Calculated properties

formula & symmetry & method & harmonic mean of the directional hole effective masses [m_0] \\
\hline
monoclinic ordered Ge$_{0.25}$Si$_{0.75}$O$_{2}$ & C2 & PBEsol & 2.300 \\